DFT results

HfVW2O10 (Cm) was studied in PET-OMat-S (machine-learned potential), where its shear modulus (Hill average) equals 64.62 GPa, its Young's modulus (Hill average) equals 172.1 GPa, its highest zone-centre vibration of the computed cell equals 981.7 cm⁻¹, its Poisson's ratio (Hill average) equals 0.332, its longitudinal speed of sound in a polycrystal equals 6.325 km/s and its transverse speed of sound in a polycrystal equals 3.173 km/s.
Within r2SCAN, Nb$_{2}$Rh(101) (I4/mcm) (film 4.0 angstroms in thickness) is found to have a density of states within about 0.2 eV of the Fermi level of 1.101 states/eV per atom.
Within HSE06, Pb replacing Co (Pb$_{Co}$) in CuCoGaO$_{4}$ (Imma) (1-in-4 replacement) (remark: not the ground state) is found to have a density of states within about 0.4 eV of the Fermi level of 0.085 states/eV per atom, a spin polarisation near the Fermi level of -81.18 %, a net spin moment of the cell of 15.02 μB and a largest spin moment on one atom of 2.708 μB.
NbMo$_{2}$(110) (I4/mmm) (film 6.7 angstroms in thickness) was studied in HSE06 (remark: doubtful: it includes the strain energy of another functional's geometry), where its surface energy equals 3.20 J/m².
Pb$_{2}$CdSe$_{3}$(10$\bar{1}$0) (P$\bar{3}$m1) (film 10.9 angstroms in thickness) was studied in HSE06, where its electron affinity equals 3.87 eV.
Within r2SCAN, Au$_{4}$Ag$_{2}$Cd$_{3}$ (C2/m) is found to have a lattice constant a of 9.584 Å, a lattice constant b of 3.020 Å, a lattice constant c of 11.90 Å, a density of 13.25 g/cm³, a mean distance to the nearest neighbour of 2.836 Å and a β of the conventional cell of 102.8 °.
MgZn$_{2}$HgSeTe$_{3}$ (Pm) was studied in PBEsol, where its formation energy equals -0.50 eV per atom.
Ir substituting for Co (site 3 of 3) in TaCo3 (I4/mmm) (1 in 24) was studied in optPBE-vdW, where its density of states within about 0.4 eV of the Fermi level equals 1.224 states/eV per atom.